InRu<sub>5</sub>Ta<sub>4</sub> (space group P4/mmm) by r2SCAN -> imaginary dielectric function ε<sub>2</sub> (interband only) at 0.5 eV 59, imaginary dielectric function ε<sub>2</sub> (interband only) at 0.75 eV 43, imaginary dielectric function ε<sub>2</sub> (interband only) at 1 eV 27, imaginary dielectric function ε<sub>2</sub> (interband only) at 1.25 eV 21, imaginary dielectric function ε<sub>2</sub> (interband only) at 1.5 eV 16, imaginary dielectric function ε<sub>2</sub> (interband only) at 2 eV 19